{"formula": "La8As4Sb3P", "sg": "No. 139", "case": "uniaxial [001] strain of +1.5%", "xc": "PBE0", "computed energy band gap [eV]": 0.5}
{"formula": "ZrICl", "sg": "No. 1", "case": "ordered, space group Cm", "xc": "r2SCAN+D3(BJ)", "computed energy band gap [eV]": 0.4}
{"formula": "Ga3BN2P2", "sg": "Pm", "case": "on the lattice of Ga3BN2As2", "xc": "HISS", "computed energy band gap [eV]": 0.0}
{"formula": "Mg4Pt2GaPb", "sg": "No. 187", "case": "lattice parameters set to Mg4Pt2GaGe values", "xc": "r2SCAN meta-GGA", "computed energy band gap [eV]": 0.0}